RuMoZr (#107) by PBEsol => formation energy -0.1 eV atom⁻¹
Pt₄CrV (#47), uniaxially strained by -3% along [010] by r2SCAN (remark: doubtful) => a-axis length 2.791 Å, unit cell dimension b 3.657 Å, unit-cell edge length c 8.552 Å, density 16.81 g/cc, mean nearest-neighbour (NN) spacing 2.670 Å, shortest bond length from Pt to its first coordination sphere 2.665 Å
BaAg2O2 (I41/amd) by HSE06 => theoretical band-gap energy 3.1 eV
AcLiPH (#129) by r2SCAN => electron band mass 0.29 m0
Mg3BN3 (P4/mmm) by PBEsol => theoretical band-gap energy 0.2 eV
CoTiGe (#189), uniaxially strained by -1.2% along [11-20] by r2SCAN => magnetic moment 0.2 μB per atom
A15 AlMo₃ (#223) by LDA => formation energy -0.3 eV atom⁻¹
Al₄CO₄ (#36) by HSE06+BSE => refractive index at 589 nm including excitonic effects 1.905 [measured: Al4CO4 (orthorhombic): refractive index = 1.985 (at 589 nm, least principal value)]